Computed values

## Hf3Ir2CuAl3 [P-62m]
LDA results
remark: doubtful: it includes the strain energy of another functional's geometry
formation energy: -0.8 eV/atom

## BaSbAsO₆ [P312]
PBEsol results
formation energy: -1.9 eV/atom

## BaSrLa₂CoTe₂O₁₂ [R3]
HSE06 results
formation energy: -2.3 eV/atom

## BaSrLa₂F₁₀ [I4/mmm]
SevenNet-l3i5 (machine-learned potential) results
formation energy: -4.0 eV/atom

## NbSn₂Te₄Se₂ [C2/m]
r2SCAN results
remark: doubtful: it includes the strain energy of another functional's geometry
formation energy: -0.3 eV/atom

## Ni4Cu3 [I4/mmm]
r2SCAN results
formation energy: 0.0 eV/atom

## Ti₄Hf₂Ir₄Co₂AlGa₃ [Fmm2]
PBEsol results
formation energy: -0.6 eV/atom

## Cs₂AgBiI₂Br₄ [I4/mmm]
r2SCAN results
formation energy: -1.3 eV/atom